PBEsol ΔSCF on HSE06 geometries predicts that an O atom (bonded to 1 Si at 1.60 Å and 1 Hf at 2.04 Å with an angle of 124°; 2.7 Å from the defect's centre; 0.5 Å into the amorphous SiO2 from the SiO2/HfO2 interface nearest the channel's upper face) at interstitial O (charge -2; 3.1 Å into the amorphous SiO2 from the SiO2/HfO2 interface nearest the channel's upper face) in a stack of HfO2/SiO2 on Si(001) (remark: atoms' shifts narrowly missed their lab check; one small model of the interface; includes a wider rearrangement of the stack; atoms move off their sites) has an O 1s BE shift vs. the mean BE inside defect-free a-SiO2 on the channel's top surface of -1.91 eV, an initial-state contribution to the O 1s core-level shift, referenced to the mean line in the defect-free amorphous SiO2 on the channel's upper face of -1.37 eV and a final-state (core-hole screening) term of the O 1s binding-energy shift relative to the average line in the amorphous SiO2 on the channel's top face without the defect of -0.54 eV.

r2SCAN+rVV10 with HSE06 band edges gives a Se dopant on a Te site (Se_{Te}) in Mg3CdTe4 in P-43m (alloy with ordered site occupancies) an only stable charge state q of 0.00 e.

PBEsol ΔSCF on r2SCAN geometries predicts that an O atom (bonded to 3 Hf at 2.02 to 2.22 Å; 2.6 Å from the defect's centre; 3.7 Å into the monoclinic HfO2(010) from the electrode's outer plane) at interstitial O (1.9 Å into the monoclinic HfO2(010) from the electrode's outer plane) in a stack of Pt(111)/monoclinic HfO2(010)/Pt(111) stack (remark: atoms' shifts narrowly missed their lab check; one small model of the interface; the shift's zero is unsure by a few tenths of an eV) has a binding-energy shift of the O 1s photoelectron line from its mean position in defect-free m-HfO2(010) at 3–5.5 Å from the metal of -0.54 eV, an initial-state term of ΔE_B(O 1s) relative to the mean E_B at 3–5.5 Å from the metal in defect-free monoclinic HfO2(010) of -0.48 eV and an O 1s core-level shift due to final-state effects, taking as reference the mean line 3 to 5.5 Å from the metal in the defect-free monoclinic HfO2(010) film of -0.06 eV.

LAK on r2SCAN geometries gives an O atom (bonded to 3 Ga; 3.58 Å from the defect) at interstitial H (charge -1; as a hydroxyl; nearest metals Ga at 2.5 Å, Zn at 2.7 Å, In at 2.7 Å, Ga at 3.0 Å and In at 3.0 Å) in amorphous In-Ga-Zn oxide (In:Ga:Zn = 1:4:1) (remark: such values missed their lab check; a learned potential made the glass; it may ionize in a larger cell; metals trap two of the electrons, and in HSE06 such forms are almost never as stable as charge +1; includes a lasting rearrangement of the glass) a C_Q(¹⁷O) of 5.41 MHz.

CCSD(T)//ωB97X-D3(BJ) predicts that the gas-phase dissociative ionization e⁻ + SbH2(NEt2) → SbH2⁺ + NEt2 + 2 e⁻ (remark: not checked against measurements) has an E_th (thermochemical, 0 K) of 10.63 eV.

HSE06 hybrid DFT gives an Y–S defect pair (Y_{Hf}–S_{O}) in monoclinic hafnium dioxide in P21/c (global-minimum configuration found for each charge state) (remark: not checked against measurements) a relaxation volume in charge state +3 with the Fermi level at the valence band maximum of 17.4 Å^3, a relaxation volume ΔV_rel of the +3 charge state, Fermi energy at the conduction band edge of 17.6 Å^3, a linear strain dependence of the formation energy under in-plane biaxial tension on (001), defect charge +3, Fermi level pinned at the valence band edge of -289 meV/% and a slope of defect formation energy vs. tensile strain, uniaxial stress along [100], charge +3, Fermi level at the valence band edge of -144 meV/%.

DD-r2SCAN predicts that a Cr dopant on a Hf site (Cr_{Hf}) in hafnium zirconate in Pc (M_tot = 2 μ_B at q = 0, M_tot = 3 μ_B at q = -1) (remark: such values missed their lab check) has an emission FWHM at 0 K for electron capture in charge state 0 of 0.64 eV.

PBEsol + harmonic transition-state theory on rescaled r2SCAN geometries and vibrations predicts that diffusion of interstitial B in gold in Fm-3m (p(B2H6) = p(H2) = 1 bar, assuming a dilute solution and no compound formation) (remark: the same calculation in r2SCAN missed its lab check on diffusivities) has a log10 permeability in atoms/(m·s) at 100 °C of -1.5 and a log10 permeability in atoms/(m·s) at 400 °C of 11.6.

PBEsol ΔSCF on r2SCAN geometries predicts that Sc on B's site in BN in F-43m (charge 0, atom: B with 4 N at 1.53 to 1.57 Å, 5.1 Å from the defect) (remark: such values missed their lab check, which had only other elements) has a binding-energy shift of the B 1s photoemission peak from its position in the defect-free material of -0.11 eV.

RPBE//rev-vdW-DF2 gives the reaction Mo((CH3)3CN)2(N(CH3)2)2* → Mo((CH3)3CN)2(CH3NCH2)(N(CH3)2)* + H* on Si-terminated tetragonal MoSi2(112) precovered with 4.8 Cl per nm² (simulation cell of 1.65 nm² in the surface plane) (remark: the surface itself rearranges; the layer rearranges into a higher form than its reference, and a lower one may exist; any barrier to entering the layer is left out) a transition-state energy referenced to the vapor-phase reactant of 5.65 eV.

DD-PBE0 predicts that Cl on O's site in amorphous In-Ga-Zn oxide (In:Ga:Zn = 2:1:1) (mean over sites) (remark: a learned potential made the glass; not checked against measurements; a lower hop is often missed; one hop doesn't show how mobile it is) has a minimum migration barrier for a single Cl hop in the +1 charge state of 1.75 eV.

RPBE predicts that interstitial H at the metastable form of the coincidence interface of Si-terminated NiSi2(111) with N-terminated TiN(111) (1 solute per 0.88 nm², 7:12 surface unit cell match, twist angle 10.9°, TiN strain -2.8% and -2.8%) (remark: the same calculation in r2SCAN missed its lab check; an idealized interface, with no sites tried inside the TiN; the clean interface may be only metastable; the fracture surfaces are metastable; the conductor would break within itself first) has a free-surface minus interface segregation energy per solute atom (Rice-Wang, negative = embrittling), with the solute on the NiSi2 fracture surface of -0.58 eV.

PBEsol on rescaled r2SCAN geometries gives a Br interstitial defect (Br_{i}) in trimolybdenum silicide in Pm-3n (in 1 bar HBr + 1 bar H2, provided no compound precipitates) (remark: not checked against measurements; the small cell strains the interstitial, raising its energy) a log10 of the bromine solubility (atoms per host atom) at 100 °C of -140.7, a log10 of the bromine solubility (atoms per host atom) at 400 °C of -80.4 and a log10 of the bromine solubility (atoms per host atom) at 800 °C of -52.3.

DFT (PBEsol) gives the band of the antisymmetric deformation of CH3 bonded to N (4 modes per cell) at the reacting site after the step SiMe3(NMe2) → SiMe3* + NMe2* on bare Ge(100), with buckled dimers (p(2×2)) (1.3 nm² cell) (remark: the product may have lower forms) a harmonic vibrational frequency (intensity-weighted average) of 1401 cm^-1.

HSE06 hybrid DFT gives substitutional C at the Si site near the interface between SiO2 and the polar faces of 4H-SiC (1.3 Å deep in a-SiO2 on Si-face 4H-SiC (0001), interface 1, 4 O neighbours) (remark: one site in one model; shallow levels aren't counted) a charge state of lowest formation energy for E_F from E_v to E_c of 4H-SiC of 0.00 e.

RPBE//rev-vdW-DF2 predicts that SiH3CH3 adsorbed on Cl-precovered (9.1 nm⁻²) Si-terminated NbSi2(10-12) (simulation cell of 1.53 nm² in the surface plane) (remark: the same calculation in rev-vdW-DF2 missed its lab check on clean surfaces; the surface itself rearranges; an adsorbed state may be short-lived; the layer has a lower arrangement that the search missed; the search may have missed a lower arrangement of the layer; may include a further rebuilding of the surface) has an adsorption energy (negative values indicate binding) of 0.17 eV.

RPBE//rev-vdW-DF2 gives the surface reaction Mo(PF3)3(ads) → Mo(PF3)2(ads) + PF3(ads) on Mo/N-terminated β-Mo2N(001) (remark: this method puts whole depositions too far uphill) a ΔE_rxn (species adsorbed separately) of 0.61 eV.

r2SCAN-D4//ωB97X-D3(BJ) predicts that the gas-phase dissociative ionization e⁻ + Ti(CH2tBu)Cl3 → Ti(CH2tBu)Cl2⁺ (rearranged) + Cl + 2 e⁻ (remark: not checked against measurements) has an E_th (thermochemical, 0 K) of 11.20 eV.

LAK on r2SCAN geometries gives a Zn atom (bonded to 4 O; 2.86 Å from the defect) at an O vacancy (charge +2; the missing O was bonded to 3 In; nearest metals In at 2.3 Å, In at 2.7 Å, In at 2.8 Å, Zn at 2.9 Å and Zn at 3.0 Å) in a-In-Zn-O (cation ratio In:Zn = 2:1) (remark: such values missed their lab check; a learned potential made the glass; includes a lasting rearrangement of the glass) a ⁶⁷Zn NMR quadrupolar coupling parameter C_Q of -20.3 MHz.

B2GP-PLYP-D3(BJ)//ωB97X-D3(BJ) predicts that the gas-phase ion-pair formation e⁻ + Co(CO)2(NO)(thf) → Co(CO)2(thf)⁺ + NO⁻ + e⁻ (thf: tetrahydrofuran) (remark: not checked against measurements) has an E_th (thermochemical, 0 K) of 7.13 eV.

HSE06-D3//r2SCAN+rVV10 gives octafluorocyclobutane adsorbed on amorphous Al2O3 with 7.2 F per nm² (adsorbed as the whole molecule, 0.90 per square nanometre) (remark: not checked against measurements; one small patch, and a learned potential made the glass; the surface is metastable, as it has a lower form) an E_ads (negative for stable adsorption) of -0.43 eV.

HSE06 on r2SCAN geometries predicts that a Ga atom (bonded to 4 O; 3.29 Å from the defect) at interstitial H (charge -1; as H on metal; nearest metals In at 1.7 Å, Zn at 2.7 Å, Zn at 2.9 Å, Ga at 3.3 Å and Ga at 3.8 Å) in amorphous InGaZnO_x (In/Ga/Zn molar ratio 2/3/1) (remark: such values missed their lab check; a learned potential made the glass; usually not the lowest form at this charge; includes a lasting rearrangement of the glass) has a ⁷¹Ga quadrupole coupling constant (C_Q) of 8.8 MHz.

r2SCAN meta-GGA predicts that a Sn–P defect pair (Sn_{Si}–P_{Si}) in alpha-quartz silicon(IV) oxide in P3221 (total magnetization (μB): 1 for q = 0, 0 for q = -1, metastable minimum for q = 0) (remark: such energies were too low in their lab check) has a vertical emission energy for recombination of a conduction band electron with the defect in charge state 0 of 0.72 eV, a vertical optical transition energy for electron ionization at q = -1 of 4.00 eV, an E_em for hole capture at q = -1 (vertical, if radiative) of 2.60 eV and an optical ionization energy (vertical) for hole detrapping from charge 0 of 5.89 eV.

r2SCAN with semicore states predicts that a Zn atom (bonded to 4 O at 1.94 to 2.04 Å) (the higher in coupling of 2 such) in amorphous In-Ga-Zn oxide (In:Ga:Zn = 1:3:6) (defect-free, quenched sample 6) (remark: such values missed their lab check; a learned potential made the glass) has a ⁶⁷Zn NMR quadrupolar coupling parameter C_Q of 18.3 MHz.